alpha-Al2O3, Y–O defect pair (Y_Al–O_i), charge +1, spin 1/2, about C1 symmetry, nucleus: Al with 6 O at 1.77 to 1.96 Å, 1.79 Å from the atom with the most spin | r²SCAN on HSE06 geometries (remark: the isotropic part lacks core polarization) | isotropic ²⁷Al HFCC: -15.8 MHz | ²⁷Al anisotropic hyperfine constant b (A∥ = a + 2b): 1.17 MHz
wurtzite AlN, Hf–Si defect pair (Hf_Al–Si_Al), charge +1, spin 1/2, about C1 symmetry, nucleus: Al with 4 N at 1.86 to 1.94 Å, 2.94 Å from the atom with the most spin | HSE06 (remark: sensitive to the k-mesh; the isotropic part lacks core polarization) | isotropic ²⁷Al HFCC: -4.55 MHz | ²⁷Al anisotropic hyperfine constant b (A∥ = a + 2b): 2.77 MHz